Computed values

Boltzmann equation in r2SCAN predicts that Pb₄Er₄HgTe₁₁ (lead erbium mercury telluride) (space group C2/m) (temperature: 300) has a r2SCAN BTE mode-averaged phonon linewidth normalized by frequency at 300 K of 10.4 %.